Computed values

At the HSE level, orthorhombic KZnAuSe2 (space group Cmme) shows an E_f of -0.81 eV atom⁻¹. At the optB88-vdW level, orthorhombic Sc2S2Se (space group Immm) shows an E_f of -2.11 eV atom⁻¹. At the r²SCAN level, rhombohedral YAsO3 (space group R3m) shows an E_f of -2.59 eV atom⁻¹. According to r²SCAN, orthorhombic ZrSn2C3 (space group Imm2) has an E_f of 0.38 eV atom⁻¹.